With r2SCAN+rVV10, we obtain for Si(100)-(2×1) with one H on each dimer atom and adsorbed Br2 (0.85 intact molecules per nm²) (remark: at best metastable, as a reacted form is lower in r2SCAN+rVV10) a deformation energy of the surface of 0.03 eV, a deformation energy of the adsorbate of 0.03 eV, an interaction energy of the deformed adsorbate and surface of -0.42 eV, a nonlocal dispersion term of the adsorption energy of -0.18 eV, a zero-point energy change on adsorption of 0.01 eV and a highest harmonic wavenumber of the adsorbate of 255 cm-1.
Calculations on the elementary step CH3N(C)CH2CNCH3* + O* → CH3N(C)CH2CNCH2* + OH* on Ni(111) with RPBE//rev-vdW-DF2 (remark: not checked against measurements) yield a reaction energy (each species adsorbed separately) of 0.81 eV.
Calculations on RuO2 adsorbed on Ru(10-15) with optB88-vdW//rev-vdW-DF2 (remark: the same calculation in rev-vdW-DF2 missed its lab check) yield an adsorption energy (negative if bound) of -6.43 eV and a formation energy (against Ru(s), H2O(g) and H2(g)) of -0.66 eV.
Calculations on single Ca atom on free-standing ML 1H-MoS2 with a pair of nearest-neighbour vacant S columns (adsorption minimum, periodically repeated 77-atom sheet) with HSE06+rVV10 on r2SCAN+rVV10 geometries yield a highest filled level relative to the vacuum (on the atom's side) of -5.21 eV and a lowest empty level relative to the vacuum (on the atom's side) of -4.13 eV.